DFT results

[GGA-PBEsol] wurtzite MgO (P63mc, hexagonal), +0.8% uniaxial deformation along [0001]: lowest optical phonon at the zone centre (negative if imaginary) = 186.5 cm⁻¹